Simulation summary

Within hybrid DFT (HSE06), M-YTaO4 is found to have a static dielectric constant κ of 18.4.